First-principles data

With HISS, we obtain for SrCaNiZn in R3m (remark: doubtful) a mean Fermi velocity ⟨vF⟩ of 5.701 10⁵ m/s.
Calculations on FePt3 in P4/mmm with PBEsol+DMFT yield a max. long-lived d moment (PM state) of 2.871 Bohr magnetons and a largest equal-time local magnetic moment of any d shell of 3.020 Bohr magnetons.
Calculations on BaHfP2 in C2/m with DFT-HSE06 yield a DOS within ~0.4 eV of EF of 0.098 states/eV per atom.
With DFT-r2SCAN, we obtain for the Va_Ni⁰ defect (site 2 of 3) in Y2Ni4ZnAs3 in P-4m2 (30-atom cell) an average outward relaxation of the first-neighbor shell around the defect of -0.025 Å and a maximum host-atom displacement of 0.050 Å.
Calculations on the (110) surface of CsCl-type CsH in Pm-3m (7.9 Å film) with r²SCAN+D3(BJ) (remark: doubtful: the cell, or its vacuum, may be too small for this result) yield a computed energy band gap of 2.59 eV. As measured, CsH (Fm-3m) has a band gap of 4.4 eV (at zero pressure).
With DFT-HSE06, we obtain for the (110) surface plane of Co2V2O7 in C2/m (9.8 Å film) an ionization energy of 7.78 eV.
With Stillinger-Weber (force field), we obtain for Zn5SSe3Te in R3m an arithmetic mean of the Voigt and Reuss shear moduli of 33.18 GPa, a VRH-averaged elastic modulus E of 87.55 GPa, an elastic modulus C11 of 144.7 GPa, an elastic modulus C12 of 66.94 GPa, an elastic modulus C13 of 50.05 GPa and an elastic modulus C33 of 113.0 GPa.
With r²SCAN+SOC, we obtain for the (10-10) surface plane of Mg4Pt2PdAu in R-3m (6.5 Å film) a DOS within ~0.2 eV of EF of 0.321 states/eV per atom.